First-principles data

At the r2SCAN level, cadmium monosulfide [P6<sub>3</sub>mc] (hexagonal wurtzite, tensile loading parallel to [0001], cell otherwise free to deform) shows a lowest normal-mode frequency of a small supercell at tensile strain ε = 16.9% (centre-of-mass translations omitted, negative for an unstable mode) of 0.99 THz.